Simulation summary

crystal & symmetry & case & theory & remark & surface energy [J/m2] & measured \\
\hline
orthorhombic RuFeSi4 & Cmce & (1 0 1) slab, spin polarization neglected & DFT-r2SCAN & - & 1.76 & - \\
rhombohedral SnYGeSi6O & R-3m & (01-18) slab & DFT-r2SCAN & - & 1.26 & - \\
tetragonal molybdenum tetrafluoride oxide & I4 & (1 2 0) slab & DFT-r2SCAN & - & 0.06 & - \\
orthorhombic Pt3Ge2Te & Pnma & (0 2 1) slab & r2SCAN+rVV10 & perhaps lowered by a distortion & 0.95 & - \\
rhombohedral MgLa2Si2S2 & R-3m & (0001) slab & DFT-PBEsol & - & 0.86 & - \\
rhombohedral Sn6Zn7K4Sb10 & R3c & (10-10) slab & DFT-r2SCAN & may be polar & 0.40 & - \\
orthorhombic calcium silicon nitride & Pbca & (0 1 0) slab & DFT-r2SCAN & - & 1.89 & - \\
ZrW2N4 & P-31m & (10-11) surface & DFT-r2SCAN & - & 2.41 & - \\
Ti3Ru2OsP3 & Pnma & (132) surface & r2SCAN+rVV10 & - & 2.33 & - \\
orthorhombic ordered Zn6Ga0.5Al1.5Sb4Te5 & P21212 & (0 0 1) slab & r2SCAN+rVV10 & - & 0.49 & - \\
tetragonal TiZr2GeO8 & I-4 & (1 0 5) slab & r2SCAN+rVV10 & - & 1.69 & - \\
hexagonal Zn4CuY & P-6m2 & (20-21) slab & DFT-PBEsol & - & 1.49 & - \\
cubic ordered Ga0.25Al0.75As & P-43m & (3 1 0) slab & DFT-r2SCAN & - & 1.05 & - \\
rhombohedral Hf3O & R-3c & (11-26) slab & DFT-r2SCAN & - & 2.24 & - \\
orthorhombic GaRbSb4 & Pnma & (0 0 1) slab & r2SCAN+rVV10 & - & 0.54 & - \\
rhombohedral GaZnSbTe & R3m & (01-18) slab & r2SCAN+rVV10 & - & 0.56 & - \\
triclinic ordered Sc3Ru4In0.8Ga0.2 & P1 & (0 0 1) slab & DFT-r2SCAN & - & 2.13 & - \\
xenotime yttrium(III) phosphate & - & (3 1 0) slab & DFT-r2SCAN & - & 0.94 & - \\
rhombohedral Sc2NaAsS2 & R3m & (10-14) slab & DFT-r2SCAN & - & 0.67 & - \\
keatite (SiO2) & P43212 & (102) surface & DFT-r2SCAN & - & 1.80 & SiO2 (phase not stated): mean surface energy = 0.3 J/m² \\
orthorhombic BiMg2CsSe & Cmcm & (0 1 0) slab & r2SCAN+rVV10 & - & 0.31 & - \\
tetragonal AgCuMg2Sb2 & I-4c2 & (0 0 1) slab & r2SCAN+rVV10 & - & 0.69 & - \\
Mg2PtHg & Fm-3m & (331) surface & DFT-r2SCAN & - & 0.81 & - \\
trigonal Ga2Mn6BaK3As8 & P-3m1 & (11-21) slab & DFT-r2SCAN & - & 0.69 & - \\